First-principles data

PBEsol gives AgBaGaPd (R3m, #160) a bulk resistivity at room temperature of 24.1 μΩ·cm.
r2SCAN predicts that SrPtAs (P-6m2) has a bulk resistivity at room temperature of 34.9 μΩ·cm.
PBEsol gives PtRh2 (Cmcm, #63) a bulk resistivity at room temperature of 13.8 μΩ·cm.
PBEsol predicts that C4Ta2TiV (P2/m, #10) has a bulk resistivity at room temperature of 27.1 μΩ·cm.